Calculated properties

DFT (LDA) run on BiS3Sc4 (space group I4/mmm), +2% uniaxial deformation along [110], cell otherwise fixed finished: density of states within about 0.2 eV of the Fermi level = 0.516 states/eV per atom
PBEsol+D3(BJ) run on AgIn (space group R-3m) (remark: doubtful: it includes the strain energy of another functional's geometry) finished: energy relative to the P4mm structure = -3.88 meV/atom
DFT-PBEsol run on IrNbO6Pb2 (space group Fm-3m), using the Ba2NbIrO6 cell parameters finished: mean distance to the nearest neighbour = 2.173 Å, mean distance from the Pb site to its 12 nearest neighbours = 2.853 Å
hybrid DFT (HSE06) run on CaIrO3-type alumina, external pressure of 4.5 GPa finished: calculated smallest direct gap = 6.755 eV [experimental value: Al2O3 (sapphire, R-3c) at ambient pressure: band gap = 9.0 eV (300 K)]
DFT-PBEsol run on wurtzite-stannite copper zinc silicon selenide, under biaxial strain of +2% in the (010) plane, other dimensions fixed finished: energy relative to the unstrained cell = 8.253 meV/atom, mean in-plane stress, positive in tension = 3.114 GPa
DFT-PBEsol run on Au3CrPd4 (space group I4/mmm), magnetic moments reversed on every other (101) plane finished: density = 14.52 g/cm³, mean distance to the nearest neighbour = 2.742 Å
PET-OMat-S (machine-learned potential) run on Cu7Pt3 (space group Cm) finished: formation energy = -0.08 eV/atom
SevenNet-0 (machine-learned potential) run on NbPt14V (space group P-1) finished: bulk modulus = 231 GPa
PET-OMat-S (machine-learned potential) run on AsCo3O8 (space group R-3m), external pressure of 20 GPa finished: volume = 9.2 Å³/atom
SevenNet-0+D3(BJ) (machine-learned potential) run on W2SSe2Te (space group P3m1), -0.8% biaxial strain in the (0001) plane finished: volume = 20.3 Å³/atom
hybrid DFT (HSE06) run on Co3FeNi6Pd4 (space group Pm) (remark: doubtful: the cell isn't fully relaxed) finished: calculated band gap = 0.00 eV
HSE06+D3 run on HP1-silicon disulfide, sheared by +2.4% between the [010] and [100] axes finished: calculated band gap = 4.31 eV